First-principles data

When HfTi4S4Se6 (P3m1) is calculated with rVV10, the heat of formation is -1.2 eV per atom.
When a Pd-for-Zn substitution in ilmenite-type ZnGeO3 (substituted fraction x = 1/8) is calculated with WC, the total spin moment per cell is 2 μ_B and the largest single-site spin moment (m_max) is 1.261 μ_B.